Computed values

Calculations on Au6InSb [Pmm2] (+3% uniaxial strain along [100]) with r²SCAN+SOC (remark: doubtful: the k-mesh, or the interpolation on it, may be too coarse) yield a near-Fermi-level density of states (DOS, window half-width ≈ 0.2 eV) of 0.290 states/eV per atom.
Calculations on NbZrSi₄C₆ [Pmm2, orthorhombic] with HSE06 yield a computed E_gap of 0.00 eV.